Simulation summary

SrMg6Ge2 (P4/mmm), substitutional bismuth on the germanium site (Bi_Ge), site fraction 1/8
functional: PET-OMat-S (machine-learned potential)
substitution energy: 0.34 eV

La4AgZn2Al (R-3m), substitutional tin on the aluminum site (Sn_Al), site fraction 1/4
functional: DFT (LDA)
remark: doubtful: it includes the strain energy of another functional's geometry
substitution energy: -0.77 eV

Cs2SiF6 (Fm-3m), B substituting for Si, 1 in 4
functional: DFT-r2SCAN
remark: doubtful
substitution energy: 8.56 eV

Mg3BN3 (magnesium boronitride) (P4/mmm, No. 123), zinc-on-boron substitution, 1 in every 8 substituted
functional: DFT-r2SCAN
substitution energy: 2.95 eV